According to r2SCAN on HSE06 geometries, the Be-Li pair (Be_Ga–Li_Ga) in beta-gallia (charge 0, spin 1/2, on the Ga site with 4 O at a mean 1.84 Å and the Ga site with 4 O at a mean 1.84 Å, about C1 symmetry, nucleus: Ga with 6 O at 1.94 to 2.08 Å, 1.96 Å from the atom with the most spin) (remark: the isotropic part lacks core polarization; in a test radical the isotropic part was over 25% off the all-electron value) has a ⁶⁹Ga isotropic hyperfine coupling of -61.4 MHz and an axial hyperfine coupling constant b of ⁶⁹Ga (with A∥ = a + 2b) of 0.51 MHz.
According to PBEsol on HSE06 geometries, the B-Mn pair (B_Ga–Mn_Ga) in wurtzite gallium(III) nitride (space group P63mc, No. 186) (charge 0, spin 2, about C1 symmetry, nucleus: Ga with 4 N at 1.93 to 1.96 Å, 3.28 Å from the atom with the most spin) (remark: the isotropic part lacks core polarization) has a ⁶⁹Ga isotropic hyperfine coupling of 18.5 MHz and an axial hyperfine coupling constant b of ⁶⁹Ga (with A∥ = a + 2b) of 1.12 MHz.
According to PBEsol on HSE06 geometries, the S-H pair (S_As–H_i) in zinc-blende gallium(III) arsenide (charge +1, spin 1/2, about C3v symmetry, nucleus: Ga with 4 As at 2.44 to 2.45 Å, 5.86 Å from the atom with the most spin, mean of 3 alike) (remark: this charge is never the stable one; the isotropic part lacks core polarization) has a ⁶⁹Ga isotropic hyperfine coupling of 27.4 MHz and an axial hyperfine coupling constant b of ⁶⁹Ga (with A∥ = a + 2b) of 1.35 MHz.